Simulation summary

BaAg (Pnma), (010) surface, 7.3 Å film / SOGGA / electronic DOS in a window of about ±0.2 eV centered on the Fermi energy 0.730 states/eV per atom
Ga2Zr2Hf (P4/mbm, #127) / HSE06 / electronic DOS in a window of about ±0.4 eV centered on the Fermi energy 0.825 states/eV per atom
MoW3S8 (Pm, #6) / rev-vdW-DF2 / average volume per atom 17.9 A^3/atom
CaSc2MoO6 (R3), H substituting for O (4-fold site), 1 in 24 / r2SCAN / total spin magnetic moment of the cell 9 μ_B
Ba2Mn3As2O2 (I4/mmm) / PBEsol (remark: not the ground state) / computed bandgap energy 0.00 eV
TaInSr2O6 (C2/m, #12), substitutional S impurity at the O site (S_O) (3-fold site), sublattice concentration 1/24 / r2SCAN / lattice constant a 10.11 Å / b lattice parameter 5.753 Å / unit cell dimension c 5.805 Å / average distance from the dopant site to its 2 nearest neighbors 2.402 Å / volume change per atom 3.091 %
SnAu5 (R32, #155), substitutional Bi impurity at the Sn site (Bi_Sn), sublattice concentration 1/4 / PBEsol / ΔE_sub 0.67 eV
Bi2NiO6 (P42/mnm, #136), (0 0 1) surface, 4.9-Å-thick slab / PBEsol+DMFT / maximum long-time d-shell magnetic moment in the paramagnetic phase 0.134 μ_B / max. d-shell μ_inst 1.202 μ_B / m*/m_band 1.072
TiAu4 (I4/m), (101) surface, 6.7 Å film / PET-OMat-S (machine-learned potential) / surface formation energy 1.32 J/m²
Mo10Zr10B2C13 (P1, #1), two solute atoms far from each other / r2SCAN / lattice constant a 7.337 Å / b lattice parameter 8.101 Å / unit cell dimension c 8.463 Å / closest separation of the B atom pair 4.734 Å
SrCaMnO4 (I4mm), neutral Ca-on-Mn antisite, 28-atom cell / TM / total spin magnetic moment of the cell 1 μ_B / highest spin moment of any atom 2.548 μ_B
PdSe2 (Pa-3), Mn substituting for Pd, 1 in 8 / WC / electronic DOS in a window of about ±0.4 eV centered on the Fermi energy 0.591 states/eV per atom
Ga2In2SSe3 (P1, #1), neutral Se vacancy (V_Se) (site 4 of 6), supercell of 32 atoms / rVV10 / computed largest energy gap near the Fermi level 0.439 eV / computed E_LUMO − E_HOMO 0.439 eV
ZrTi2CrN4 (P4/mmm, #123) / OFR2 / electronic DOS in a window of about ±0.4 eV centered on the Fermi energy 0.415 states/eV per atom / spin polarization near the Fermi level 0.95 % / highest spin moment of any atom 2.573 μ_B
AlAuS2 (P2/c, #13), (1 1 0) surface, 6.3-Å-thick slab / HISS / E_vac − E_CBM 3.63 eV
Nb2Si3C5 (P3m1, #156), neutral C vacancy (V_C) (site 2 of 5), supercell of 40 atoms / PBEsol / electronic DOS in a window of about ±0.4 eV centered on the Fermi energy 0.366 states/eV per atom
TbRuGa3 (Pm-3m) / HSE06 / highest spin moment of any atom 6.055 μ_B
Nb3Se4 (P63/m, #176), substitutional Pd impurity at the Nb site (Pd_Nb), sublattice concentration 1/12 / optB86b-vdW / electronic DOS in a window of about ±0.4 eV centered on the Fermi energy 0.407 states/eV per atom
Al3Zn4MgCa2 (C222, #21), substitutional Si impurity at the Al site (Si_Al) (5-fold site), sublattice concentration 1/9 / r2SCAN (remark: doubtful: it includes the strain energy of another functional's geometry) / ΔE_sub -0.36 eV
Cu2La2O5 (Pbam, #55), substitutional Na impurity at the La site (Na_La), sublattice concentration 1/8 / PBEsol (remark: doubtful) / ΔE_sub 4.92 eV
Sc2Te3 (C2/c), (010) surface, 18.3 Å film / PBEsol / surface formation energy 0.40 J/m²
Al3CuRu2 (P4/nmm, #129) / PBEsol / ΔH_f -0.55 eV per atom
AgCu2AuSn2 (C2/c), Mg substituting for Ag, 1 in 6 / optPBE-vdW / electronic DOS in a window of about ±0.4 eV centered on the Fermi energy 0.339 states/eV per atom
Al3CuY3Si2 (P-62m, #189), (10-10) surface, 11.9-Å-thick slab / PBEsol (remark: doubtful) / electronic DOS in a window of about ±0.2 eV centered on the Fermi energy 0.496 states/eV per atom
Zn3Hg2Se4Te (R3m, #160), (0 1 0) surface, 6.3-Å-thick slab / r2SCAN / computed E_g (direct) 1.467 eV
HMnOCl (Cmc21, #36), substitutional Zn impurity at the Mn site (Zn_Mn), sublattice concentration 1/8 / r2SCAN+rVV10 / total spin magnetic moment of the cell 5 μ_B / highest spin moment of any atom 4.384 μ_B
Sc10Ge4N3 (I4/mmm), neutral N vacancy (site 1 of 2), 34-atom cell / r2SCAN / average outward movement of the atoms coordinating the defect site 0.021 Å / max. displacement of host atoms 0.047 Å
PrSr2SbO6 (P21/c, #14), neutral Pr vacancy (V_Pr), supercell of 40 atoms / PBEsol / total spin magnetic moment of the cell 3 μ_B / highest spin moment of any atom 1.081 μ_B
Hf3SiC (Cmcm, #63), neutral O interstitial defect (O_i), supercell of 30 atoms / r2SCAN / max. displacement of host atoms 0.124 Å
CrFe5Ni6 (C2/m), neutral Cr-on-Fe antisite (next to 1 Cr, 3 Fe and 8 Ni), 24-atom cell / r2SCAN (remark: doubtful) / electronic DOS in a window of about ±0.4 eV centered on the Fermi energy 0.714 states/eV per atom / spin polarization near the Fermi level -20.89 % / total spin magnetic moment of the cell 36.02 μ_B / highest spin moment of any atom 3.050 μ_B
Mg2NaKP2 (P4mm, #99), neutral P vacancy (V_P) (site 2 of 2), supercell of 24 atoms / PBEsol (remark: doubtful) / total spin magnetic moment of the cell 0.148 μ_B / highest spin moment of any atom 0.006 μ_B
Te (Pm-3m, #221), (0 0 1) surface, 9.5-Å-thick slab / LDA / surface formation energy 0.30 J/m²